Simulation summary

When the gas-phase reaction Ti(OiPr)4 → Ti(OiPr)3 + OiPr is calculated with ωB97M-V//PBE0-D3(BJ) (remark: not checked against measurements), the bond dissociation enthalpy (BDE) at 298 K is 392.1 kJ/mol, the reaction Gibbs free energy at 298 K and 1 bar is 322 kJ/mol, the reaction Gibbs free energy at 500 K and 1 bar is 273 kJ/mol and the reaction Gibbs free energy at 700 K and 1 bar is 223 kJ/mol.
We ran CCSD(T)//ωB97X-D3(BJ) on the gas-phase dissociation EtCOMe → CH3CHC(O)CH3 + H (parent molecule: 2-butanone) (remark: not checked against measurements) and found that its bond dissociation energy (BDE) at 0 K is 3.88 eV.
When the gas-phase dissociative ionization e⁻ + SiH(SiH3)2 → SiH3SiH + SiH3⁺ + 2 e⁻ is calculated with PBE0-D3(BJ)//ωB97X-D3(BJ) (remark: not checked against measurements), the thermochemical reaction threshold ΔE(0 K) is 10.96 eV.
When wurtzite-type AlN with indium substituted on 33.3% of the cation sites (no applied stress, one SQS realization with cell contents Al₃₂In₁₆N₄₈) is calculated with r²SCAN (remark: not checked against measurements), the a-axis length is 3.247 angstrom and the c-axis lattice parameter is 5.235 angstrom.
We ran TASK on r2SCAN geometries on 4H-SiC (P63mc) doped with gallium to 3.0×10²¹ cm⁻³ (6.25% of the carbon sites) (charge-neutral periodic doping, hexagonal site bonded to 4 silicon atoms, cell fixed to the undoped r2SCAN lattice, dopant site symmetry 3m, no spin-orbit interaction) (remark: not checked against measurements; another form is close in energy, and other methods may prefer it; the valence band edge is ill-defined) and found that its theoretical mean energy of the majority-spin Ga p level in the gap (above the valence band edge) is 0.32 eV, its theoretical bottom of the majority-spin Ga p level in the gap (above the valence band edge) is -0.86 eV, its theoretical top of the majority-spin Ga p level in the gap (above the valence band edge) is 0.95 eV, its occupation of the majority-spin Ga-p level between the VBM and CBM is 100 % and its share on Ga of the majority-spin Ga p level in the gap is 32 %.
We ran r2SCAN-D4//PBE0-D3(BJ) on the gas-phase reaction MoOF4 + NH3 → MoOF3(NH2) + HF (remark: not checked against measurements) and found that its ΔH(298 K) of reaction is 58.3 kJ/mol.
When the reaction O-H* + Hf(NMe2)4 → O-Hf(NMe2)3* + HNMe2 (Hf(NMe2)4 = tetrakis(dimethylamido)hafnium) at a full inhibitor layer of (dimethylamino)trimethylsilane (bound by SiMe3(NMe2) + H* → SiC3H9* + C2H7N; 2.7 per nm²), less one molecule per cell, on amorphous Al₂O₃ with 7.2×10¹⁴ OH/cm² (slab cell with a surface area of 1.11 nm²) is calculated with optB88-vdW//r2SCAN+rVV10 (remark: not checked against measurements; one patch of a glass that a learned potential made; the slab has a lower form), the ETS relative to the separated reactants is -0.93 eV, the transition-state energy relative to the adsorbed state is 0.44 eV, the final-state energy with products adsorbed, relative to reactants at infinite separation is -1.66 eV and the net reaction energy with reactants and products at infinite separation is -1.59 eV.
We ran DD-PBE0 on HSE06 geometries on W_{Ti} in rutile (TiO₂) (charge +1, spin 1/2, about D2h symmetry, nucleus: O with 3 Ti at 1.94 to 1.97 Å, 4.62 Å from the atom with the most spin, mean of 4 alike) (remark: the sign means little, as η is near 1) and found that its ¹⁷O quadrupolar coupling constant CQ is 1.37 MHz.
When the gas-phase reaction CH3NHCN → CH2NCN + H2 is calculated with ωB97M(2)//PBE0-D3(BJ) (remark: the same calculation in ωB97M-V missed its lab check on main-group barriers), the activation enthalpy at 298 K (one step) is 401.4 kJ/mol.
When RbTe2O6 (space group Fd-3m) (r2SCAN structure) is calculated with PBEsol + Boltzmann transport with a constant mean free path (remark: not checked against measurements), the three-axis average of the transverse orbital MR at a field-mean free path product of 100 T nm is 7.8 %, the three-axis average of the transverse orbital MR at a field-mean free path product of 1000 T nm is 270 %, the three-axis-averaged longitudinal orbital magnetoresistance at Bλ = 100 T·nm is 1.1 % and the three-axis-averaged longitudinal orbital magnetoresistance at Bλ = 1000 T·nm is 12 %.
We ran r²SCAN on an Rh atom inserted into amorphous Ta₂N (atom relaxed after insertion at the largest voids, unweighted mean over sites) (remark: a learned potential made the glass) and found that its QB(Rh) at the TS of the lowest-Ea hop is -1.21 e, its Bader volume of Rh at the saddle point of the lowest-barrier hop is 20.3 Å3, its m_Rh at the transition state (TS) of the lowest-barrier hop is 0.0 μB and its nearest-neighbour distance of Rh at the saddle point of the lowest-barrier hop is 2.39 angstrom.
We ran r²SCAN on an excess hydrogen atom in a-TiSi (in one cell, at the highest saddle of the easiest endless path, with nearby atoms Si 1.71, Ti 1.73, Ti 1.74 Å away, without zero-point energy) (remark: not checked against measurements; for H in metallic glasses such barriers are mostly above the measured ones; a learned potential made the glass) and found that its activation energy for permeation per atom relative to H₂ gas is 0.63 eV and its activation energy for diffusion Qd is 1.14 eV.
When an H on metal at an O vacancy holding one H (charge +1) in low-density amorphous InGaZnO₄ (5.24 g/cm³) is calculated with HSE06 on r2SCAN geometries (remark: such values missed their lab check, which had only other elements; a learned potential made the glass; some sites aren't minima in HSE06; some sites include a lasting rearrangement of the glass), the size of the quadrupole coupling C_Q of ²H (mean over the 7 sites where it's bonded to 1 Ga and 1 Zn) is 0.084 MHz, the size of the quadrupole coupling C_Q of ²H (mean over the 3 sites where it's bonded to 2 In) is 0.059 MHz and the size of the quadrupole coupling C_Q of ²H (mean over the 7 sites where it's bonded to 1 In and 1 Zn) is 0.057 MHz.
We ran RPBE on As1 Ga1 (space group F4̄3m) (under (001)[100] shear, all other stress components relaxed) and found that its shear stress (true) at 21% applied shear strain is 8.81 GPa, its shear stress (true) at 24.5% applied shear strain is 9.70 GPa, its shear stress (true) at 28% applied shear strain is 10.2 GPa and its shear stress (true) at 31.5% applied shear strain is 9.88 GPa.
We ran LAK + Landauer transport on fluorine at the Σ5 [001](210) symmetrical tilt grain boundary in fcc iridium (substitutional at Ir site, 6.05 solute atoms/nm²) (remark: the same calculation in r2SCAN missed its lab check on pure metals' clean boundaries; the solute changed the boundary's structure) and found that its solute-induced increase in specific grain boundary resistance is 0.361 fΩ m², its resistance-area product is 0.849 fΩ m², its electron reflection coefficient R (mean) is 63.2 % and its Landauer conductance per unit area is 0.7444 ×10¹⁵ S/m².
We ran transition-state theory on optB88-vdW//r2SCAN+rVV10 on the reaction Zr(NMe2)4 → Zr(NMe2)3* + NMe2* (with further changes of bonds; Zr(NMe2)4 = tetrakis(dimethylamido)zirconium) on hydroxylated monoclinic ZrO2(-111), with 4.5 bridging OH per nm² (1.33 nm² cell, gas at 10 Pa) (remark: r2SCAN+rVV10 missed its lab check on sticking probabilities; a lower path may exist; includes a rearrangement of the surface; other bonds change too; with estimated vibrations) and found that its log₁₀ of the net reaction rate per surface site (s⁻¹) at 150 °C, side reactions ignored is -3.1, its log₁₀ of the net reaction rate per surface site (s⁻¹) at 250 °C, side reactions ignored is 0.1, its log₁₀ of the net reaction rate per surface site (s⁻¹) at 350 °C, side reactions ignored is 2.0 and its log₁₀ of the net reaction rate per surface site (s⁻¹) at 450 °C, side reactions ignored is 1.0.
When C on Si's site next to interstitial H in alpha-quartz SiO2 (space group P3221) (charge +1, atom: C with 3 O at 1.28 to 1.29 Å, part of the defect) is calculated with r2SCAN ΔSCF (remark: such values missed their lab check; less sure, as charge may have moved towards the hole), the C 1s core-level shift with respect to C_Si in the 0 charge state is 1.11 eV and the final-state relaxation contribution to the C 1s BE shift (reference: C on the Si sublattice at charge 0) is -0.12 eV.
When the reaction MoHCp(CO)3(g) + 5 NH3(g) → Mo(s) + 5 HCN(g) + 3 CO(g) + 8 H2(g) is calculated with ωB97M-V with measured sublimation enthalpies (remark: this method missed its lab check), the change in enthalpy on reaction, ΔH, at 298 K is 9.52 eV.
We ran rev-vdW-DF2 on adsorbed cyclo[C(C(C)(CH₃))CHCHC(CH₂)CHCH] on the Ru(101̄1) surface and found that its adsorbate net charge from Bader charge analysis is -1.07 e, its ΔWF on adsorption, 1.59 nm² per adsorbate is -0.72 eV and its largest harmonic frequency of the adsorbed species is 3063 1/cm.
We ran binary-encounter-Bethe (BEB) theory on Hartree-Fock orbitals with an ωB97M-V threshold on gaseous SiEt2Cl (name: chlorodiethylsilicon) (remark: not checked against measurements) and found that its maximum total electron-impact ionization cross section is 17.3 Å² and its energy of the electron-impact ionisation cross-section maximum is 70 eV.
We ran harmonic transition-state theory on r2SCAN+rVV10//rev-vdW-DF2 on the MoSi₂(101̄1) surface reaction SiHBr* → SiH* + Br* (hexagonal crystal structure, Si-terminated slab) (remark: the same calculation in rev-vdW-DF2 missed its lab check on barriers) and found that its log10 kf(200 °C) in s⁻¹ is 9.2, its log10 kf(300 °C) in s⁻¹ is 9.8 and its log10 kf(400 °C) in s⁻¹ is 10.2.
We ran HSE06 on r2SCAN geometries on a Zn atom (neighbours O at 1.90, 1.97, 1.99 and 2.20 Å; nearest metal Zn at 2.91 Å; 2.77 Å from the defect) at an O vacancy (charge +2; the missing O was bonded to 2 In and 1 Zn; nearest metals In at 2.0 Å, In at 2.1 Å, Zn at 2.8 Å, Zn at 3.3 Å and Zn at 3.5 Å) in amorphous InZnO_x (In/Zn = 1/1) (remark: such values missed their lab check; a learned potential made the glass) and found that its ⁶⁷Zn C_Q is 19.8 MHz and its asymmetry ηQ of the quadrupole coupling tensor is 0.55.
We ran LAK on C15 KBi₂ (structure optimized with r2SCAN) (remark: without dispersion, so weakly bound layers or chains may lie too far apart) and found that its G/A (ballistic) across (001) is 0.525 ×10¹⁵ S/m², its G/A (ballistic) across (110) is 0.533 ×10¹⁵ S/m² and its G/A (ballistic) across (111) is 0.476 ×10¹⁵ S/m².
When the reaction AlH(CH3)2Cl* + RuCl(CO)3* → Al(CH3)2Cl* + RuHCl(CO)3* on Al-terminated RuAl(100) is calculated with rev-vdW-DF2 (remark: this method puts whole depositions too far uphill), the reaction energy at infinite separation of the adsorbed species is 0.41 eV.
When Nᵢ in Al2 Au1 (space group Fm3̄m) is calculated with LAK + defect scattering theory (remark: not checked against measurements; spin-orbit coupling would change it), the residual resistivity per atomic percent in the dilute limit is 15.6 μΩ cm per at.%.
We ran PBEsol on HSE06 geometries on an Al_{Si}-Pt_{Si} pair in diamond cubic Si (space group Fd3̄m) (charge 0, spin 1/2, about C1 symmetry, nucleus: Si with 4 Si at 2.35 to 2.36 Å, 3.77 Å from the atom with the most spin) (remark: the isotropic part lacks core polarization) and found that its ²⁹Si Fermi contact term is -19.7 MHz and its axial component b of the ²⁹Si hyperfine tensor (A∥ = a + 2b) is -3.96 MHz.
When Mo(NH₂)(HF)F₂* dissociation to Mo(NH₂)F₂* + HF* on β-Mo₂N(001) (Mo/N termination) is calculated with harmonic transition-state theory on RPBE//rev-vdW-DF2, the log10 kf(200 °C) in s⁻¹ is 12.0, the log10 kf(300 °C) in s⁻¹ is 12.1, the log10 kf(400 °C) in s⁻¹ is 12.2 and the log10 of the reverse rate coefficient in s⁻¹ per surface site at 300 °C, for unit coverages of the reacting species is 10.3.
We ran r2SCAN+rVV10//rev-vdW-DF2 on the reaction AlH2(acac)* → AlH(acac)* + H* on Al/Rh-terminated RhAl(110) (acac: acetylacetonate) (remark: this method puts whole depositions too far uphill) and found that its reaction energy at infinite separation of the adsorbed species is -0.01 eV.
When an H atom (neighbours Ga at 1.60 Å (which has 3 O), Zn at 2.03 Å (4 O); nearest O at 2.52 and 2.71 Å) at an O vacancy holding one H (charge 0; as H on metal; the missing O was bonded to 2 Ga and 1 Zn; nearest metals Zn at 1.9 Å, Ga at 1.9 Å, Ga at 2.3 Å, Zn at 3.3 Å and Ga at 3.3 Å) in amorphous GaZnO_x (Ga/Zn = 1/1) is calculated with r²SCAN (remark: not checked against measurements; a learned potential made the glass; this form is never the stable one in HSE06), the isotropic hyperfine constant A_iso of ¹H is 12.1 MHz, the ¹H hyperfine interaction along the principal axis of weakest coupling is 10.9 MHz, the ¹H hyperfine coupling tensor principal component (intermediate in magnitude) is 11.6 MHz and the strongest principal hyperfine coupling to the hydrogen-1 nucleus is 13.9 MHz.
We ran LAK on r2SCAN geometries on a Ga atom (bonded to 5 O; 3.93 Å from the defect) at an O vacancy (charge +2; the missing O was bonded to 3 In and 1 Zn; nearest metals In at 2.2 Å, In at 2.2 Å, In at 2.4 Å, Zn at 2.9 Å and In at 3.6 Å) in a-In–Ga–Zn–O with cation ratio In:Ga:Zn = 2:1:1 (remark: such values missed their lab check; a learned potential made the glass; includes a lasting rearrangement of the glass) and found that its NQCC C_Q for Ga-71 is 12.0 MHz.
We ran transition-state theory on HSE06-D3(BJ)//r2SCAN+rVV10 on the reaction Si2H6(g) + Cl* → SiH3* + SiH3Cl(g) (exchange with a surface group; the two bonds swap partners) at a surface Ge atom next to Si on Cl-passivated Si(001)-(2×1) (lateral cell area of 2.36 nm²) (remark: not checked against measurements) and found that its lg(r/s⁻¹) per free surface site, gas → TS, 1 Torr, 400 °C is -12.7, its lg(r/s⁻¹) per free surface site, gas → TS, 1 Torr, 600 °C is -9.4, its lg(r/s⁻¹) per free surface site, gas → TS, 1 Torr, 800 °C is -7.3, its lg(r/s⁻¹) per free surface site, gas → TS, 1 Torr, 1000 °C is -5.9, its log10 of the rate coefficient in s⁻¹ for crossing the barrier out of the adsorbed state at 400 °C is -4.9 and its log10 of the rate coefficient in s⁻¹ for crossing the barrier out of the adsorbed state at 600 °C is -1.3.
We ran r2SCAN+rVV10 on WF₆ adsorbed on hydroxylated monoclinic HfO₂(001) with 7.6 × 10¹⁴ bridging OH per cm² (non-dissociative adsorption, θ = 0.95 nm⁻²) (remark: not checked against measurements) and found that its adsorption energy E_ads (negative = exothermic) is -1.63 eV.